DFT results

At the r2SCAN+rVV10 with HSE06 band edges level, F on Se's site in Mg2TeSe (space group I-42d) shows an unpaired electron number in the q = +1 state of 0.00, an unpaired electron number in the q = 0 state of 1 and an unpaired electron number in the q = -1 state of 0.00.
At the r2SCAN level, monoclinic Ag2Ni2AsO6 (space group C2/m) shows an enthalpy of formation of -0.96 eV per atom.
At the r2SCAN level, the (001) surface of Ba2NdRuO6 (space group C2/m) (ending in half a plane of Nd over O) (remark: 4f moments left out) shows a μ_loc (topmost Ru atoms) of 1.44 μB.
According to r2SCAN, a (0001)-oriented surface of trigonal Sr2H3I (space group P-3m1) (half a layer of I termination above Sr) has a change in distance of the outermost I atoms from the slab midplane on relaxation of -0.12 angstrom.
According to r2SCAN with HSE06 band edges, a fluorine self-interstitial in cubic scandium trifluoride (space group Pm-3m) (optimal growth conditions for forming the defect) has a defect formation enthalpy with the Fermi energy at midgap of -0.10 eV.
According to r2SCAN, the (10-10) surface of ScMgAu2Zn2 (space group P-3m1) (ending in AuZn over AuZn) has a work function Φ of 4.01 eV.
According to r2SCAN, a self-trapped electron in Li2O (space group Pnma) has a polaron binding energy of 0.82 eV, a level depth from the CBM (E_CBM − E) of 3.01 eV and a structural distortion energy ΔE_dist of 2.19 eV.
According to r2SCAN+rVV10, MgSbS2Br (space group C2/m) has a calculated E_g (monolayer) of 2.02 eV, a calculated monolayer direct band gap of 2.04 eV and a calculated SOC-included band gap E_g of the monolayer of 2.00 eV.
According to HSE06, a (11-20)-oriented surface of rhombohedral terbium(III) formate (space group R3m) (O termination above H, C and O, from the bulk band edges) (remark: 4f levels left out) has an ionisation energy of 7.52 eV.
According to r2SCAN, a (10-11)-oriented surface of rhombohedral Sr3ZnPtO6 (space group R-3c) (Sr termination above O, from the bulk band edges) has an ionisation energy of 3.89 eV.
According to r2SCAN, a (001)-oriented surface of alpha-trizinc bis(orthophosphate) (space group C2/c) (ZnO termination above O, from the bulk band edges) has a conduction band minimum below the vacuum level of 4.22 eV.
According to r2SCAN+rVV10, monoclinic C18H18Br2N2 (space group P21/c) has a calculated bandgap energy of 3.38 eV.
According to HSE06, the (100) surface of Mg2B24C (space group P-4n2) (ending in Mg2C over 2 B, from the bulk band edges) has a conduction band minimum below the vacuum level of 1.49 eV.
According to r2SCAN, the (101) surface of Sc4HfAg3 (space group P4/mmm) (ending in Ag over Sc and Ag) has a work function Φ of 3.79 eV.
According to r2SCAN, the (0001) surface of HfCu2P2 (space group P-3m1) (ending in Cu over P) has a surface energy of 0.70 J/m^2.
According to DD-RSH-CAM, indium on the cadmium site in orthorhombic ordered Cd0.5Zn0.5O (space group Pna21) has a (+/0) defect level above the top of the valence band of 2.44 eV and a (+/0) defect level below the bottom of the conduction band of 0.02 eV.
At the r2SCAN with HSE06 band edges level, indium on the cadmium site in tetragonal ordered Cd0.5Zn0.5S (space group P-4m2) (optimal growth conditions for forming the defect) shows a charge-state +1 formation energy (E_F at the VB maximum) of -1.65 eV, a charge-state 0 formation energy (E_F at the VB maximum) of 0.86 eV and a charge-state -1 formation energy (E_F at the VB maximum) of 3.98 eV.
According to DD-RSH-CAM, a sulfur monovacancy in trigonal zinc(II) sulfide (space group P3m1) (on the 1a site, fractional coordinates 0, 0, 0.34) has a (2+/0) defect level above the top of the valence band of 1.86 eV, a (2+/0) defect level below the bottom of the conduction band of 2.24 eV, a (0/−) defect level above the top of the valence band of 3.65 eV, a (0/−) defect level below the bottom of the conduction band of 0.44 eV, a (−/2−) defect level above the top of the valence band of 3.83 eV and a (−/2−) defect level below the bottom of the conduction band of 0.26 eV.
According to HSE06, indium on the hafnium site neighboring a copper interstitial defect in monoclinic hafnium dioxide (space group P21/c) (remark: the host may rearrange around In_Hf–Cu_i(-2)) has a magnetic moment (q = -2) of 0 μB.
According to r2SCAN with HSE06 band edges, a copper-on-barium antisite defect in orthorhombic BaCu6Ge2S8 (space group Pbcm) (optimal growth conditions for forming the defect) has a charge-state 0 formation energy (E_F at the VB maximum) of 1.83 eV, a charge-state -1 formation energy (E_F at the VB maximum) of 1.92 eV, a charge-state -2 formation energy (E_F at the VB maximum) of 4.18 eV and a charge-state -3 formation energy (E_F at the VB maximum) of 5.83 eV.
At the r2SCAN+rVV10 with HSE06 band edges level, an aluminum monovacancy in tetragonal AgCd2AlTe4 (space group I-42m) shows an unpaired electron number in the q = +2 state of 1, an unpaired electron number in the q = +1 state of 0.00, an unpaired electron number in the q = 0 state of 1, an unpaired electron number in the q = -1 state of 2, an unpaired electron number in the q = -2 state of 1 and an unpaired electron number in the q = -3 state of 0.00.
According to r2SCAN, a (010)-oriented surface of triclinic Ag3AuF12 (space group P-1) (half a layer of F termination above 2 F and F) (remark: The work function lies outside the usual range, so it may be wrong) has a work function Φ of 9.35 eV.
At the r2SCAN+rVV10 with HSE06 band edges level, interstitial I in Cs2TeI6 (space group Fm-3m) shows an unpaired electron number in the q = +1 state of 0.00, an unpaired electron number in the q = 0 state of 1 and an unpaired electron number in the q = -1 state of 0.00.
According to r2SCAN, a (100)-oriented surface of orthorhombic La3SiN4F (space group Pnma) (NF termination above 2 La, from the bulk band edges) has a conduction band minimum below the vacuum level of 1.74 eV.